Calculated properties

When tetragonal CuMgSTe (#123) is calculated with DFT-PBEsol, the volume is 19.4 Å³ per atom. When rhombohedral ordered In0.75Ga0.25P (#166) (pressurized to 6 GPa) is calculated with PET-MAD-S 1.6 (machine-learned potential), the volume is 18.5 Å³ per atom. When orthorhombic Sn2GaAu2 (#36) (uniaxial strain ∥ [010]: -2.4%) is calculated with DFT-r2SCAN, the volume is 24.0 Å³ per atom. We ran DFT (LDA) on rhombohedral Ni2Co2RuSi10 (#160) and found that its volume is 12.9 Å³ per atom.